Computed values

Task: estimate the r2SCAN meta-GGA result for CaFeBi2O6 [R3].
Answer: net magnetic moment μ 0.20 μB per atom

Q: What does GFN1-xTB (tight binding) give for a sheet of TiSSe (+1% uniaxial strain in its plane, at right angles to a shortest lattice vector)?
A: The lowest q = 0 optical phonon frequency ν_opt (minus sign if imaginary) is 139.8 1/cm.

Q: What does r2SCAN meta-GGA give for trigonal SrTlO6I [#149] (-1% uniaxial strain parallel to [1-100])?
A: The strain energy Es is 0.539 meV per atom and the uniaxial normal stress (compression negative) is -1.018 GPa.

Q: What does GGA-PBEsol give for rhombohedral ZnHfO3 [#148]?
A: The average volume per atom is 11.4 Å³ per atom.

Q: What does LC-ωPBE give for monoclinic Bi2TaPO8 [#13]?
A: The calculated Eg^dir is 10.39 eV.

Task: estimate the r2SCAN meta-GGA result for Zr4Fe7Ge6 [Im-3m] (+4.5% biaxial strain in the (001) plane) (remark: doubtful: two programs disagree under PBEsol).
Answer: shortest Fe–neighbor distance in the first coordination shell 2.472 Å

Q: What does r2SCAN+D3(BJ)-ATM give for trigonal TiPt2S2Se4 [#156] (P = 1.5 GPa)?
A: The electronic density of states near the Fermi level (within about 0.2 eV) is 0.231 states/eV per atom.

Q: What does HSE06 hybrid DFT give for beta-cristobalite SiO2 [#122] (+4.5% shear, axes [100] and [001]) (remark: doubtful: two programs disagree under PBEsol)?
A: The reciprocal of the direction-averaged inverse hole effective mass is 1.995 m_e.

Q: What does r2SCAN meta-GGA give for Sb6TeSe3 [Pm] (+3.6% biaxial strain in the (100) plane, other dimensions held)?
A: The ⟨dNN⟩ is 2.889 Å, the shortest Se–neighbor distance in the first coordination shell is 2.754 Å and the distance from selenium to the furthest atom in its first coordination sphere is 4.018 Å.

Q: What does PET-MAD-S 1.6 (machine-learned potential) give for rhombohedral NbSi7C3Ge5 [#160] (remark: without LO-TO splitting)?
A: The highest phonon wavenumber at q = 0 (without LO–TO splitting) is 761 1/cm.

Task: estimate the r2SCAN+D3(BJ) result for orthorhombic C2N2Te3 [#62] (+3.6% equibiaxial strain in (100)) (remark: doubtful).
Answer: reciprocal of the direction-averaged inverse hole effective mass 1.553 m_e

Task: estimate the r2SCAN+D3(BJ) result for C11H7N [P21] (+0.75% biaxial strain in the (001) plane).
Answer: reciprocal of the direction-averaged inverse hole effective mass 2.865 m_e

Task: estimate the BEEF-vdW result for CdTl4P4Se [R3m] (+3.6% uniaxial strain along [1-100]).
Answer: average volume per atom 30.1 Å³ per atom

Task: estimate the GGA-PBEsol result for monoclinic Co2Pt3Ni3 [#8].
Answer: electronic density of states near the Fermi level (within about 0.2 eV) 1.111 states/eV per atom, spin polarization near the Fermi level -61.41 % and maximum local spin moment 1.885 Bohr magnetons

Q: What does HSE06 hybrid DFT give for tetragonal SrSnO3 [I4/mcm] (+3% biaxial strain in the (001) plane, other dimensions held)?
A: The calculated band gap is 2.74 eV.
In the lab, unstrained SrSnO3 (Pnma) shows a band gap of 4.0 eV (approximate value).

Task: estimate the MS-B86bl result for Mn2FeNi9 [P-3m1].
Answer: net magnetic moment μ 1.35 μB per atom